Benchmark for BaIn2Sb4 (Pnma)

Band gap
- calculated, r²SCAN: 0.40 eV
- calculated, HSE06: 0.56 eV
- calculated, r2SCAN+rVV10: 0.40 eV
- calculated, r2SCANh: 0.72 eV
- calculated, G0W0 with spin-orbit coupling: 0.53 eV
- calculated, GW (G0W0 from HSE06): 0.61 eV
- expt.: 0.1 eV (approximate)

Density
- calculated, r²SCAN: 6.07 g/cm³
- calculated, r2SCAN+rVV10: 6.22 g/cm³
- calculated, HSE06: 6.14 g/cm³
- expt.: 6.327 g/cm³ (orthorhombic, calculated from lattice parameters)

Lattice thermal conductivity at 300 K
- calculated, Boltzmann equation in r2SCAN+rVV10: 1.03 W/(m K)
- calculated, Boltzmann equation in r2SCAN: 0.82 W/(m K)
- calculated, Boltzmann equation in PBEsol: 0.9 W/(m K)
- expt.: 1.7 W/(m K) (thermal conductivity, 298 K, total, ingot sample, p-type)